Computed values

According to r²SCAN on r²SCAN+rVV10 geometries, the adsorbed product of the step O-Hf(C5H5)(NMe2)2* + N2H4 → O-Hf(C5H5)(NMe2)(NHNH2)* + HNMe2 (earlier: HfCp(NMe2)3 binds at O-H and loses NMe2 as HNMe2) on α-cristobalite SiO2(101) with 4.9 single silanols per nm² (coverage 0.61 per nm²) (remark: the product may have lower forms) has a change in the vacuum energy level from the adsorbate-free to the adsorbate-covered surface of -1.02 eV.
At the r²SCAN on r²SCAN+rVV10 geometries level, reacted Br2 (split into 2 × Br (on Si)) on Si(111) with a full monolayer of H, one bound to each top Si atom (coverage 0.87 × 10¹⁴ cm⁻²) (remark: other products may be lower) shows a change in the vacuum energy level from the adsorbate-free to the adsorbate-covered surface of 0.36 eV.